DFT results

compound & symmetry & method & remark & energy of formation [eV/atom] & experiment \\
\hline
Ti3NbSi8 & Cm & MACE-MPA-0 (machine-learned potential) & - & -0.55 & - \\
orthorhombic C1 Hf2 N2 Ta2 & Imm2, No. 44 & HSE06 & - & -1.11 & - \\
rhombohedral Cl6 K1 V1 & R$\bar{3}$, No. 148 & LDA & - & -1.51 & - \\
Mg3Sc4Zr & P4/mmm & r2SCAN & - & -0.04 & - \\
BaLa2Pt3Sn3 & R32 & HSE06 & - & -1.01 & - \\
monoclinic K2 S1 Sb1 Sc1 Te3 & Pm, No. 6 & SevenNet-0+D3(BJ) (machine-learned potential) & - & -1.00 & - \\
orthorhombic silver sulphate & - & BLYP & doubtful: it includes the strain energy of another functional's geometry & -0.77 & formation enthalpy = -715 kJ/mol, or -1.06 eV/atom (orthorhombic, 298 K) \\
LuScSi2O7 & C2 & r2SCAN & - & -3.50 & - \\